{"formula": "Ru3W3NbTa5", "sg": "#6", "case": "neutral W vacancy (site 3 of 3), 24-atom host supercell", "xc": "vdW-DF3-opt1", "remark": "doubtful: the average over energy may be far from the value at the Fermi level itself, and can even change the other way", "N(E) within ~0.4 eV of EF [states/eV per atom]": 0.533}
{"formula": "VMoSe2Te2", "sg": "#6", "xc": "optB86b-vdW", "N(E) within ~0.4 eV of EF [states/eV per atom]": 0.634, "spin polarization P close to the Fermi level [%]": -9.72, "highest spin magnetic moment among all atomic sites [μB]": 0.465}
{"formula": "Pd4La3Ca3", "sg": "#5", "case": "neutral antisite La on the Pd sublattice (site 3 of 3), 30-atom host supercell", "xc": "r²SCAN+SOC", "N(E) within ~0.4 eV of EF [states/eV per atom]": 0.790}
{"formula": "SrPd2GeP", "sg": "I4mm", "xc": "SG4", "N(E) within ~0.4 eV of EF [states/eV per atom]": 0.494}
{"formula": "MnCo7", "sg": "Fm-3m", "case": "neutral He interstitial, 32-atom cell", "xc": "DFT-PBEsol", "N(E) within ~0.4 eV of EF [states/eV per atom]": 1.390, "spin polarization P close to the Fermi level [%]": -11.63, "net magnetic moment of the simulation cell (spin only) [μB]": 46.9, "highest spin magnetic moment among all atomic sites [μB]": 2.042}
{"formula": "Sc6As2PSb3", "sg": "#12", "xc": "SOGGA11", "N(E) within ~0.4 eV of EF [states/eV per atom]": 0.228, "mixing enthalpy with respect to R-3m Sc2AsSb and R-3m Sc2PSb [meV atom⁻¹]": 1.638}
{"formula": "RuNbZrC", "sg": "#187", "case": "Ta atom occupying a Nb lattice site, 1/8 substitution", "xc": "optB88-vdW", "N(E) within ~0.4 eV of EF [states/eV per atom]": 0.630}
{"formula": "Fe3LaSr2O9", "sg": "#164", "case": "neutral Fe vacancy (site 2 of 2), 45-atom host supercell", "xc": "DFT (r2SCAN)", "N(E) within ~0.4 eV of EF [states/eV per atom]": 0.141, "spin polarization P close to the Fermi level [%]": 4.84, "net magnetic moment of the simulation cell (spin only) [μB]": 30.85, "highest spin magnetic moment among all atomic sites [μB]": 3.346}
{"formula": "dihafnium sulfide", "sg": "#194", "case": "C atom occupying a S lattice site, 1/8 substitution", "xc": "DFT-PBEsol", "N(E) within ~0.4 eV of EF [states/eV per atom]": 0.430}
{"formula": "Ge8Si5C3", "sg": "#8", "case": "P atom occupying a Si lattice site (site 1 of 5), 1/15 substitution", "xc": "DFT (LDA)", "N(E) within ~0.4 eV of EF [states/eV per atom]": 0.167}
{"formula": "ScPt2Zn3", "sg": "P6/mmm", "case": "neutral Zn vacancy, 36-atom cell", "xc": "hybrid DFT (HSE06)", "N(E) within ~0.4 eV of EF [states/eV per atom]": 0.363}
{"formula": "Y2PtNiC", "sg": "P4/mmm", "case": "neutral Ni vacancy, 30-atom cell", "xc": "DFT (LDA)", "N(E) within ~0.4 eV of EF [states/eV per atom]": 0.548}
{"formula": "NiCu2Al", "sg": "P4/mmm", "case": "Zn substituting for Al, 25% Zn", "xc": "r²SCAN+rVV10", "N(E) within ~0.4 eV of EF [states/eV per atom]": 0.358}
{"formula": "NbTaSr2O6", "sg": "#123", "case": "neutral antisite Nb on the Sr sublattice, 40-atom host supercell", "xc": "TM", "N(E) within ~0.4 eV of EF [states/eV per atom]": 0.236}
{"formula": "AgSnBi", "sg": "F-43m", "xc": "SCAN", "N(E) within ~0.4 eV of EF [states/eV per atom]": 0.362}
{"formula": "In2Cu4TiMg", "sg": "#123", "xc": "hybrid DFT (HSE06)", "N(E) within ~0.4 eV of EF [states/eV per atom]": 0.278}
{"formula": "BaSc2Pt2", "sg": "I4/mmm", "case": "neutral Sc-on-Ba antisite, 25-atom cell", "xc": "DFT-PBEsol", "N(E) within ~0.4 eV of EF [states/eV per atom]": 0.902}
{"formula": "Cs2CoF6", "sg": "Fm-3m", "xc": "WC", "N(E) within ~0.4 eV of EF [states/eV per atom]": 0.484, "spin polarization P close to the Fermi level [%]": -92.33, "highest spin magnetic moment among all atomic sites [μB]": 0.797}
{"formula": "β-SnLi", "case": "neutral Sn vacancy (site 2 of 2), 24-atom host supercell", "xc": "HSEsol", "N(E) within ~0.4 eV of EF [states/eV per atom]": 0.235}
{"formula": "GaPt7Ca2Si3", "sg": "#119", "case": "Bi atom occupying a Si lattice site (5-fold site), 1/6 substitution", "xc": "DFT-PBEsol", "N(E) within ~0.4 eV of EF [states/eV per atom]": 0.329}
{"formula": "RuCoSrGe2", "sg": "#119", "case": "Pt atom occupying a Co lattice site, 1/5 substitution", "xc": "DFT (LDA)", "N(E) within ~0.4 eV of EF [states/eV per atom]": 0.481}
{"formula": "L12 Ru3Nb", "sg": "#221", "xc": "MS1", "N(E) within ~0.4 eV of EF [states/eV per atom]": 1.060}
{"formula": "GaMn", "sg": "#166", "xc": "HSE12s", "N(E) within ~0.4 eV of EF [states/eV per atom]": 0.425, "spin polarization P close to the Fermi level [%]": -29.49, "highest spin magnetic moment among all atomic sites [μB]": 4.009}
{"formula": "Fe4HfMg", "sg": "#216", "xc": "DFT (r2SCAN)", "N(E) within ~0.4 eV of EF [states/eV per atom]": 0.786, "spin polarization P close to the Fermi level [%]": -48.46, "highest spin magnetic moment among all atomic sites [μB]": 2.446}
{"formula": "NbZr5HfN7", "sg": "#160", "xc": "DFT (LDA)", "N(E) within ~0.4 eV of EF [states/eV per atom]": 0.334}
{"formula": "Ge5Si2C9", "sg": "#6", "case": "neutral Ge self-interstitial, 32-atom host supercell", "xc": "DFT (LDA)", "N(E) within ~0.4 eV of EF [states/eV per atom]": 0.130}
{"formula": "TiAl2", "sg": "I41/amd", "case": "W substituting for Ti, 1 in 8", "xc": "hybrid DFT (HSE06)", "N(E) within ~0.4 eV of EF [states/eV per atom]": 0.369}
{"formula": "B2 cobalt aluminide", "case": "Ni atom occupying a Co lattice site, 1/16 substitution", "xc": "MS-PBEl", "N(E) within ~0.4 eV of EF [states/eV per atom]": 0.488}
{"formula": "hafnium digermanide", "sg": "#15", "case": "Ta atom occupying a Hf lattice site, 1/10 substitution", "xc": "HISS", "N(E) within ~0.4 eV of EF [states/eV per atom]": 0.273}
{"formula": "Ba4PtPdBr2", "sg": "P2/m", "xc": "N12", "N(E) within ~0.4 eV of EF [states/eV per atom]": 0.526}
{"formula": "Sn3Pt2RhLa3", "sg": "#157", "case": "neutral Pt self-interstitial, 27-atom host supercell", "xc": "r²SCAN+SOC", "N(E) within ~0.4 eV of EF [states/eV per atom]": 0.390}
{"formula": "B3N2As", "sg": "#156", "case": "Ge atom occupying an As lattice site (site 2 of 2), 1/8 substitution", "xc": "hybrid DFT (HSE06)", "N(E) within ~0.4 eV of EF [states/eV per atom]": 0.063}